Compound  Case  Theory  Summed spin population Σρ(C) [electrons]  Summed spin population Σρ(O) [electrons]  Summed spin population Σρ(Si) [electrons]
4H-silicon carbide  pair made of a missing Si atom and O on the C site, 4H polytype, charge -1, spin 1/2, on the hexagonal site of C and the quasi-cubic site of Si, about C1 symmetry  PBEsol on HSE06 geometries  0.91  0.00  0.09